Crystal  Space group  Case  Method  Remark  Result
diamond cubic Si  Fd-3m  Zn on Si's site next to interstitial C, net spin 0 μB at charge 0 and 1 μB at charge -1, in a metastable form at charge -1  HISS  it has rearranged away from the named sites; the same atoms are lower as another defect; one charge would lose its carrier to a band; such values missed their lab check  vertical optical ionization energy, electron to the conduction band, initial charge state -1 0.06 eV; vertical emission energy for radiative capture of a hole by the defect in charge state -1 1.36 eV
ZrHfO4  Pc, #7  oxygen–zirconium divacancy (VO–VZr), on the O site with 1 Hf + 2 Zr neighbours at a mean 2.11 Å, net spin 0 μB at charge 0 and 1 μB at charge -1  HISS  one charge is never the lowest (negative U); the host also self-traps holes; such values missed their lab check  optical ionization energy (vertical) for hole detrapping from charge 0 6.41 eV
θ-Al2O3  -  H interstitial (H_i), net spin 0 μB at charge +1 and 1 μB at charge 0  DFT-HSE06  one charge is never the lowest (negative U); such energies were too low in their lab check  vertical optical ionization energy, electron to the conduction band, initial charge state 0 5.34 eV; vertical emission energy for radiative capture of a hole by the defect in charge state 0 1.24 eV